PBE predicts that a zirconium-for-tantalum substitution (Zr_Ta) in TaNbRu2 (P4/mmm, no. 123) (site fraction 1/8) has a substitution energy of -0.24 eV. PBE gives Sn substituting for Al (6-fold site) in Sc3YAl2N6 (C2) (1 in 6) a substitution energy of 3.29 eV. PET-OMat-S (machine-learned potential) predicts that Sb substituting for S (next to 3 Hg and 1 Zn) in HgZn5S3Se3 (P3m1) (1 in 9) has a substitution energy of 1.87 eV. r2SCAN+rVV10 predicts that a manganese-for-tungsten substitution (Mn_W) in hexagonal WSi2 (site fraction 1/9) has a substitution energy of 0.60 eV. PBEsol predicts that an indium-for-copper substitution (In_Cu) in CuTi2S4 (I4_1/amd, no. 141) (site fraction 1/4) has a substitution energy of 0.64 eV. r2SCAN+D3(BJ) predicts that a chlorine-for-selenium substitution (Cl_Se) (site 1 of 2) in Sn3S2Se4 (P-3m1, no. 164) (site fraction 1/16) has a substitution energy of -0.64 eV. LDA predicts that an arsenic-for-tellurium substitution (As_Te) (site 3 of 7) in GeSc2Sb2Te7 (P3m1, no. 156) (site fraction 1/21) (remark: doubtful: it includes the strain energy of another functional's geometry) has a substitution energy of 1.27 eV. r2SCAN+rVV10 predicts that Te substituting for P in zinc-blende GaP (F-43m) (1 in 27) has a substitution energy of 1.78 eV.